Calculated properties

| Formula | Space group | Method | Remark | Result |
|---|---|---|---|---|
| LaMnRuP2 | I-4m2 | MACE-MPA-0 (machine-learned potential) | doubtful: it relaxed to a cell whose proportions differ from the given one's by over 8% | elastic stiffness c44 34.96 GPa; ν (Hill average) 0.301; aggregate compressional wave velocity VP 4.517 km s⁻¹; polycrystalline shear wave velocity 2.411 km s⁻¹; Debye temperature from elastic wave velocities 312.8 K |
| tetragonal Ca2Rh | I4/mcm | PET-OMat-S (machine-learned potential) | - | elastic stiffness c44 12.28 GPa; ν (Hill average) 0.305; aggregate compressional wave velocity VP 4.209 km s⁻¹; polycrystalline shear wave velocity 2.230 km s⁻¹; Debye temperature from elastic wave velocities 250.1 K |
| tetragonal MoCo2Al | P4/mmm | EAM (force field) | doubtful: it relaxed to a cell whose proportions differ from the given one's by over 8% | elastic stiffness c44 68.71 GPa; ν (Hill average) 0.345; aggregate compressional wave velocity VP 4.641 km s⁻¹; polycrystalline shear wave velocity 2.255 km s⁻¹; Debye temperature from elastic wave velocities 315.9 K |
| rhombohedral CaZrP2 | R3m | PET-OMAD-S (machine-learned potential) | - | elastic stiffness c44 41.80 GPa; ν (Hill average) 0.298; aggregate compressional wave velocity VP 5.889 km s⁻¹; polycrystalline shear wave velocity 3.157 km s⁻¹; Debye temperature from elastic wave velocities 380.5 K |
| hexagonal Y2Rh3Si | P6_3/mmc | PET-OMat-S (machine-learned potential) | - | elastic stiffness c44 32.99 GPa; ν (Hill average) 0.328; aggregate compressional wave velocity VP 5.016 km s⁻¹; polycrystalline shear wave velocity 2.539 km s⁻¹; Debye temperature from elastic wave velocities 326.3 K |
| Pt4Pd5Ge4 | I4/m | PET-OMat-S (machine-learned potential) | - | elastic stiffness c44 42.10 GPa; ν (Hill average) 0.442; aggregate compressional wave velocity VP 3.608 km s⁻¹; polycrystalline shear wave velocity 1.166 km s⁻¹; Debye temperature from elastic wave velocities 157.9 K |
| tetragonal Ta5W4 | I4/mmm | PET-OMAD-S (machine-learned potential) | - | elastic stiffness c44 67.80 GPa; ν (Hill average) 0.358; aggregate compressional wave velocity VP 4.147 km s⁻¹; polycrystalline shear wave velocity 1.949 km s⁻¹; Debye temperature from elastic wave velocities 255.4 K |
| tetragonal Hf2Ni2Au | P4/mbm | PET-OMat-S (machine-learned potential) | - | elastic stiffness c44 78.65 GPa; ν (Hill average) 0.328; aggregate compressional wave velocity VP 4.215 km s⁻¹; polycrystalline shear wave velocity 2.134 km s⁻¹; Debye temperature from elastic wave velocities 281.9 K |
| Sc3ZnGa3Ge2 | P-62m | PET-OMat-S (machine-learned potential) | - | elastic stiffness c44 33.99 GPa; ν (Hill average) 0.308; aggregate compressional wave velocity VP 4.668 km s⁻¹; polycrystalline shear wave velocity 2.457 km s⁻¹; Debye temperature from elastic wave velocities 311.2 K |
| rhombohedral V2GaC | R3m | MACE-MPA-0 (machine-learned potential) | - | elastic stiffness c44 87.77 GPa; ν (Hill average) 0.281; aggregate compressional wave velocity VP 6.577 km s⁻¹; polycrystalline shear wave velocity 3.627 km s⁻¹; Debye temperature from elastic wave velocities 525.5 K |
| rhombohedral PtNi2Cu3 | R-3m | MACE-MPA-0 (machine-learned potential) | - | elastic stiffness c44 46.87 GPa; ν (Hill average) 0.335; aggregate compressional wave velocity VP 4.621 km s⁻¹; polycrystalline shear wave velocity 2.303 km s⁻¹; Debye temperature from elastic wave velocities 333.9 K |
| trigonal Ca2Cu4SiGe | P-3m1 | PET-OMAD-S (machine-learned potential) | - | elastic stiffness c44 21.51 GPa; ν (Hill average) 0.237; aggregate compressional wave velocity VP 4.779 km s⁻¹; polycrystalline shear wave velocity 2.805 km s⁻¹; Debye temperature from elastic wave velocities 355.0 K |
| hexagonal Zr3Ni2PdAl3 | P-62m | PET-OMat-S (machine-learned potential) | - | elastic stiffness c44 78.73 GPa; highest zone-center phonon frequency of the computed cell 330.5 1/cm; ν (Hill average) 0.345; aggregate compressional wave velocity VP 5.405 km s⁻¹; polycrystalline shear wave velocity 2.629 km s⁻¹; Debye temperature from elastic wave velocities 343.9 K |
| hexagonal Co5Al | P-62m | SevenNet-0 (machine-learned potential) | - | elastic stiffness c44 65.15 GPa; ν (Hill average) 0.342; aggregate compressional wave velocity VP 5.894 km s⁻¹; polycrystalline shear wave velocity 2.889 km s⁻¹; Debye temperature from elastic wave velocities 432.3 K |
| rhombohedral Cs3RbSc4S8 | R3m | MACE-MPA-0 (machine-learned potential) | - | elastic stiffness c44 21.35 GPa; highest zone-center phonon frequency of the computed cell 318.5 1/cm; mixing energy relative to CsScS2 and RbScS2 in the R3m structure 3.333 meV per atom; ν (Hill average) 0.266; aggregate compressional wave velocity VP 4.681 km s⁻¹; polycrystalline shear wave velocity 2.643 km s⁻¹ |
| rhombohedral LaGe3 | R-3m | SevenNet-l3i5 (machine-learned potential) | - | elastic stiffness c44 15.35 GPa; ν (Hill average) 0.353 |